Simulation summary

[LAK ΔSCF on r²SCAN geometries] W(001)/o-Hf₀.₅Zr₀.₅O₂/W(001) heterostructure with excess O at an areal density of 6.0 nm⁻², Zr atom (bonded to 7 O at 2.05 to 2.49 Å; 2.3 Å from the defect's centre; 3.0 Å into the orthorhombic Hf0.5Zr0.5O2 from the electrode's outer plane that the polarization points towards) at an O vacancy (2.1 Å into the orthorhombic Hf0.5Zr0.5O2 from the electrode's outer plane that the polarization points towards) in a stack (remark: atoms' shifts narrowly missed their lab check; one small model of the interface; the stack has a lower, rebuilt form; a final state screened by an electron from the metal, up to 1 eV under the poorly screened one; the oxide's binding energies are probably too high): Fermi-referenced Zr 3d binding energy of the solid minus the vacuum-referenced value for ZrF₄ gas = -9.45 eV
[r2SCAN meta-GGA] baddeleyite (zirconium(IV) oxide), substitutional C on the O site next to substitutional Si on the Zr site, charge +3, at a 3-fold site of O, C1 symmetry, local vibrational mode: the 3rd highest of 3 (remark: its lab check passed, but had no case like this; may lie within the host's longitudinal optical band): ν_harm = 820 cm-1, harmonic frequency with ¹³C substituted for ¹²C at the defect C atom = 818 cm-1